First-principles data

Crystal & System & Method & Remark & E$_{ads}$ before reaction (negative = bound) [eV] & ΔE$_{rxn}$ (separated reactants → separated products) [eV] & Energy of the separated products relative to the separated reactants for the best site identified [eV] & Reaction energy ΔE$_r$ before product desorption, referenced to the separated reactants [eV] & Volatile by-product desorption energy [eV] \\
\hline
α-cristobalite SiO$_2$(101) slab with 4.9 single Si–OH groups per square nanometer of surface & reaction Sn-O-H* + SiCl4 → Sn-O-SiCl3* + HCl (next cycle's ligand exchange; following O-H* + SnCl4 → O-SnCl3* + HCl and then O-SnCl3* + H2O → O-SnCl2(OH)* + HCl and then O-SnCl2(OH)* + H2O → O-SnCl(OH)2* + HCl and then O-SnCl(OH)2* + H2O → O-Sn(OH)3* + HCl; the grafted Sn is bonded to one O and one OH of the surface), cell area 1.63 nm² & r²SCAN+rVV10 & not checked against measurements; the starting surface has a lower form & -0.53 & -0.60 & -0.66 & -0.91 & 0.30 \\